Computed values

clean Ti(0001) single-crystal surface, ordered monolayer of the phosphonic acid C18H39O3P (R-PO(OH)2 → RPO3H* + ½ H2, R = octadecyl), molecules packed at 3.85 per nm², 2 to a cell
functional: rev-vdW-DF2
remark: this kind of calculation missed its lab check; r2SCAN+rVV10's magnetism here may be an artefact; such tilts were far too large; a packing that reacted further is lower, so the layer may not last; without spin, though the layer may be magnetic
avg. tail tilt vs. surface normal: 49 degrees